Computed values

[r²SCAN] Al3SiBC4 [R3m, #160]: total magnetic moment per atom = 0.00 Bohr magnetons per atom
[r²SCAN] Sr2Ge3 [P41212, #92]: total magnetic moment per atom = 0.00 Bohr magnetons per atom
[r²SCAN] CoPtSi [Pnma, #62]: total magnetic moment per atom = 0.23 Bohr magnetons per atom
[r²SCAN] YMn2Fe2Al8 [Fmmm, #69]: total magnetic moment per atom = 0.67 Bohr magnetons per atom
[r2SCAN+rVV10] Cu3In3Ga2P2S6 [P-42c, #112]: total magnetic moment per atom = 0.00 Bohr magnetons per atom
[r²SCAN] FeRhGe [P-62m, #189]: total magnetic moment per atom = 1.01 Bohr magnetons per atom
[r²SCAN] Be3Sc2Th3O12 [Ia-3d, #230]: total magnetic moment per atom = 0.00 Bohr magnetons per atom
[r2SCAN+U] MnTiIrO6 [P-31m, #162]: total magnetic moment per atom = 0.00 Bohr magnetons per atom
[r2SCAN+rVV10] BaNdAgTe3 [Cmcm, #63] (remark: 4f moments left out): total magnetic moment per atom = 0.00 Bohr magnetons per atom
[r²SCAN] Ba3Y2P4 [C2/c]: total magnetic moment per atom = 0.00 Bohr magnetons per atom
[HSEsol] BaSr2Tc3O9 [I4/mmm, #139]: total magnetic moment per atom = 0.00 Bohr magnetons per atom
[r²SCAN] Ba2RuO6 [Cm, #8] (remark: the magnetic order is undecided): total magnetic moment per atom = 0.15 Bohr magnetons per atom